Formula; Case; Method; Remark; Result
a free-standing (100) film of 5 cation layers cut from non-polar orthorhombic (Pbcn) HfO2; indexed on a 4.9 × 5.7 × 5.2 Å cell, bare; PBEsol on r²SCAN+rVV10 geometries; "not checked against measurements; it may have no barrier to the lower form; only metastable"; "surface energy (mean of both faces) 1.9 J/m2; energy relative to the bulk monoclinic (P21/c) phase 849.1 meV per cation; magnitude of the difference between its faces' vacuum levels 0.00 eV"
free-standing (201) slab of antipolar orthorhombic (Pbca) Hf₀.₅Zr₀.₅O₂ with 8 cation layers; indexed on a 10.0 × 5.2 × 5.1 Å cell, Hf and Zr in alternate planes, with 3 H2O taken up on each face per 75 Å² cell; r²SCAN on r²SCAN+rVV10 geometries; the same calculation in r2SCAN+rVV10 missed its lab check; "surface energy (mean of both faces, relative to the crystal and free H2O at 0 K) 0.5 J/m2; energy change from the bare film (per H2O taken up, negative if favorable) -1.746 eV"